We ran DFT-HSE06 on a Sn<sub>Nb</sub> center (site 2 of 4) in Nb<sub>6</sub>WIr (space group #38) (8.33% Sn-doped) and found that its density of states within about 0.4 eV of the Fermi level is 0.509 states/eV per atom.

We ran DFT-r2SCAN on NbTi<sub>2</sub>C<sub>3</sub> (space group #164) and found that its density of states within about 0.2 eV of the Fermi level is 0.261 states/eV per atom.

We ran DFT (LDA) on a neutral V<sub>Si</sub> center (site 1 of 3) in ordered Si<sub>0.5</sub>Sn<sub>0.5</sub> (space group #5) (30-atom host supercell, Sn-rich regime) (remark: doubtful: it includes the strain energy of another functional's geometry) and found that its formation energy is 2.66 eV.

When the (010) facet of Y<sub>6</sub>Bi<sub>5</sub>Te (space group #12) (13.2 Å thick layer) is calculated with DFT-r2SCAN, the surface energy is 1.07 J/m².

We ran PBEsol+DMFT on CrFe<sub>5</sub>Ni<sub>6</sub> (space group #12) and found that its largest lasting moment of a d shell in the paramagnet is 2.019 μB and its largest instantaneous moment of a d shell is 2.467 μB.

When RhSe<sub>2</sub>O<sub>8</sub> (space group #12) is calculated with rev-vdW-DF2, the formation energy is -0.55 eV per atom.

We ran DFT-PBEsol on the (0001) facet of Lu<sub>2</sub>O<sub>3</sub> (space group #167) (9.8 Å thick layer) and found that its electron affinity is 1.33 eV. As measured, Lu2O3 (Ia-3) has an electron affinity of 2 eV.

We ran PET-OMat-S+D3(BJ) (machine-learned potential) on a neutral V<sub>S</sub> center in H<sub>2</sub>ZnSO<sub>5</sub> (space group #15) (36-atom cell, chemical potentials of the pure elements) and found that its formation energy is 13.76 eV.

When a neutral Al vacancy in Al2SnO5 (space group Cmcm) (48-atom cell, from the pure elements) is calculated with DFT-PBEsol, the formation energy is 12.38 eV.

When a neutral Ir vacancy (site 1 of 2) in MgIr3 (space group I4/mmm) (32-atom cell, Ir-rich) is calculated with PET-OMat-S (machine-learned potential), the formation energy is 2.27 eV.

When a Te<sub>S</sub> center in Ag<sub>3</sub>SbS<sub>2</sub>Se<sub>2</sub> (space group #5) (site fraction 1/8) is calculated with DFT-r2SCAN, the substitution energy is 0.41 eV.

When a neutral Fe vacancy in FeNi3S4 (space group P-43m) (32-atom cell, from the pure elements) is calculated with PET-OMat-S (machine-learned potential), the formation energy is 1.71 eV.

When a neutral Ti<sub>Te</sub> center (next to 3 Hf) in a sheet of Hf<sub>2</sub>TiTe<sub>6</sub> (27-atom supercell) is calculated with DFT-HSE06, the density of states within about 0.4 eV of the Fermi level is 0.404 states/eV per atom.

We ran N12 on a neutral B<sub>i</sub> center in Ta<sub>5</sub>WAl<sub>2</sub>C<sub>4</sub> (space group #164) (48-atom cell, chemical potentials of the pure elements) (remark: doubtful: it includes the strain energy of another functional's geometry) and found that its formation energy is 2.00 eV.

When TiVN<sub>2</sub> (space group #123) is calculated with DFT-r2SCAN, the density is 5.791 g/cm³, the mean distance to the nearest neighbour is 2.085 Å, the mean distance from Ti to its 6 nearest neighbours is 2.087 Å and the mean distance from V to its 6 nearest neighbours is 2.087 Å.

We ran DFT-PBEsol on As substituting for Ti in geikielite (MgTiO3) (space group R-3) (1 in 8) and found that its net spin moment of the cell is 0.998 μB and its largest spin moment on one atom is 0.204 μB.